Calculated properties

DD-r²SCAN + one-dimensional multiphonon theory with HSE06 coupling gives a tantalum substitutional on hafnium in ZrHfO<sub>4</sub> in Pc, No. 7 (total magnetic moment 0 μB for q = +1 and 1 μB for q = 0) (remark: the carrier changes its orbital on the way; from an extrapolated curve; near or past the s-wave limit, so it only shows fast capture; such values missed their lab check badly, and real capture can be far faster) a direct multiphonon capture cross-section at 300 K (electron capture at charge +1) of 8.9e-14 cm².